Calculated properties

LaIr2Ga2 in P4/nmm; SCAN; N(E) within ~0.2 eV of E_F: 0.430 states/eV per atom
Ag3Cl2S in Immm; GGA-PBEsol; formation energy: -0.25 eV/atom
Al4NP2Sb in P3m1; PET-OMat-S (machine-learned potential); G_VRH: 24.53 GPa; Young's modulus E in the Hill approximation: 66.60 GPa; elastic tensor component C11: 97.41 GPa; elastic tensor component C12: 69.31 GPa; elastic tensor component C13: 53.28 GPa; elastic tensor component C33: 164.4 GPa
CaO2 in Pna2_1; HSE06; volume per atom: 12.6 Å³ per atom